[r2SCAN+rVV10] W(NtBu)2(NMe2)2 adsorbed on bare hexagonal La2O3(0001), coverage 0.62 per nm², intact: shortest bond from adsorbate N to surface La = 2.71 Å, shortest bond from adsorbate W to surface O = 2.05 Å, largest change in W-N bond length on adsorption = 0.153 Å, largest change in C-N bond length on adsorption = 0.031 Å, largest change in C-H bond length on adsorption = 0.013 Å